Computed values

Task: estimate the BEEF-vdW result for PbSn2ZnSe2S2 [P1] (remark: doubtful: it includes the strain energy of another functional's geometry).
Answer: ΔH_mix relative to PbSn₂ZnS₄ (Cm) and PbSn₂ZnSe₄ (Cm) 2.588 meV per atom